DFT results

Ru1 Te2 Zr6 [P31m], S at the Te position (S_Te), 1 out of 6 | DFT-HSE06 | DOS near EF (about ±0.4 eV) 0.537 states/eV per atom
Cs3 H5 Pd1 [P4/mbm], neutral Cs vacancy (V_Cs) (10-fold site), 36-atom cell, μi = μi(pure element) | mBEEF (remark: doubtful: it includes the strain energy of another functional's geometry) | defect formation energy 2.98 eV
Au1 C2 Rb1 [P4/mmm], neutral interstitial Cu (Cu_i), 32-atom supercell | DFT-HSE06 (remark: doubtful) | total spin moment per cell 0.000 μ_B | largest local magnetic moment (spin contribution) 0.000 μ_B
ordered Ga0.5Al0.5Sb [I-42d], (110) facet, slab thickness = 17.4 Å | DFT-PBEsol | E_surf 0.61 J/m^2
C3 Nb2 Ta4 [P3m1], N at the C position (N_C) (site 1 of 3), 1 out of 12 | DFT-PBEsol | DOS near EF (about ±0.4 eV) 0.342 states/eV per atom
Ca1 Cu1 La1 Te3 [P21/m], (010) facet, slab thickness = 4.3 Å | r2SCAN+rVV10 | EA 3.29 eV
Cd2HgZn2S5 [Cm], neutral Zn vacancy (site 2 of 2), 30-atom cell | PBEsol+D3 (remark: doubtful) | total spin moment per cell 0.455 μ_B | largest local magnetic moment (spin contribution) 0.091 μ_B
N3 Y1 Zr2 [I4/mmm], (001) facet, slab thickness = 7.0 Å | DFT (LDA) (remark: doubtful) | WF 2.99 eV
Co1 W1 [R-3m], (10-10) facet, slab thickness = 5.4 Å | DFT-r2SCAN | computed band gap 0.00 eV
Nb1 S7 Te1 W3 [P3m1] | DFT (LDA) | DOS near EF (about ±0.4 eV) 0.213 states/eV per atom
As1 Cs2 F5 [I4mm], (100) facet, slab thickness = 6.6 Å | DFT-r2SCAN | EA 1.13 eV
NaTi7Al4N4 [P-3m1], middle pair | DFT-HSE06 | DOS near EF (about ±0.4 eV) 0.315 states/eV per atom
Ba2 Bi1 Lu1 O6 [R-3], Zr at the Bi position (Zr_Bi), 1 out of 4 | DFT-r2SCAN | total spin moment per cell 1 μ_B | largest local magnetic moment (spin contribution) 0.115 μ_B
Ga2 La1 Y1 [P4/mmm], (110) facet, slab thickness = 5.1 Å | DFT-r2SCAN | ⟨dNN⟩ 3.083 Å | slab thickness d between the centres of the outermost atoms 3.306 Å | shortest interatomic distance 3.030 Å
Ga1 Ir2 Zn1 [P4/mmm], neutral Ga-on-Zn antisite (Ga_Zn), 32-atom cell, μi = μi(pure element) | DFT-PBEsol | defect formation energy -0.75 eV
Al4 Ti2 Y1 [I4/mmm], (100) facet, slab thickness = 6.8 Å | BLYP | WF 3.99 eV
As1 B3 P2 [P3m1], (11-20) facet, slab thickness = 6.5 Å | DFT-HSE06 | computed smallest direct gap 1.542 eV
Li2 Se3 Sn2 [P-1], Ga at the Sn position (Ga_Sn), 1 out of 10 | DFT-r2SCAN | computed widest band gap in the vicinity of the Fermi level 0.324 eV | computed ε(lowest unoccupied) − ε(highest occupied) 0.000 eV
Mo2 Ti2 V1 [R-3m], Hf at the Ti position (Hf_Ti), 1 out of 14 | DFT-r2SCAN | cell length a 4.440 Å | lattice parameter c 13.65 Å | average distance from the dopant site to its 14 nearest neighbors 2.943 Å | relative variation of the volume per atom 0.929 %
NiAg3Cu2Al8 [Pm] | mBEEF | DOS near EF (about ±0.4 eV) 0.328 states/eV per atom
SrMo6PS7 [R-3], far pair | CHGNet 0.3.0 (machine-learned potential) (remark: doubtful: the cell, or its vacuum, may be too small for this result) | pair interaction energy (negative = attractive) -0.002 eV
Tb1 Tl3 [Pm-3m] | DFT-HSE06 (remark: not the ground state) | computed band gap 0.00 eV
B4 Ga3 P7 [I-4m2], Sn at the B position (Sn_B) (site 1 of 2), 25% Sn doping | DFT-r2SCAN | cell length a 3.558 Å | lattice parameter c 37.62 Å | average distance from the dopant site to its 4 nearest neighbors 2.532 Å | relative variation of the volume per atom 13.05 %
Au1 Pd1 Sn1 [I4mm], Cd at the Au position (Cd_Au), 1 out of 9 | DFT-r2SCAN | substitution energy E_sub 0.03 eV
BaAuIn2Ge [I4mm] | OFR2 (remark: doubtful: it includes the strain energy of another functional's geometry) | ΔHf -0.57 eV atom⁻¹
Ti3Ta2Ru4Co [P4mm], neutral Ti-on-Ta antisite (site 1 of 2), 40-atom cell | r2SCAN+SOC | DOS near EF (about ±0.4 eV) 0.823 states/eV per atom
Al3 Ir1 La1, film with its surfaces parallel to the (100) planes, approx. thickness 9 Å, Ge instead of the outermost Al | DFT-r2SCAN | computed band gap 0.00 eV
Be1 Cl3 Cs1 [C2/m], Se at the Cl position (Se_Cl) (3-fold site), 1 out of 18 | DFT-PBEsol | total spin moment per cell 1.003 μ_B | largest local magnetic moment (spin contribution) 0.499 μ_B
H3 Lu3 Se2 Te1 [R32] | PBEsol+D3(BJ) | V/N 15.2 Å³ per atom
Ca1 Ru1 Y2 [P4/mmm], (110) facet, slab thickness = 4.8 Å | DFT-PBEsol | E_surf 0.92 J/m^2
LiHAlPO5 [P-1], Sn substituting for P, 1 in 4 | DFT-HSE06 | cell length a 5.059 Å | b-axis length 5.465 Å | lattice parameter c 7.234 Å | average distance from the dopant site to its 4 nearest neighbors 1.977 Å | relative variation of the volume per atom 6.068 %
C1 Sn1 Y2 [R-3m], neutral interstitial H (H_i), 28-atom cell, μi = μi(pure element) | DFT-r2SCAN | defect formation energy -0.25 eV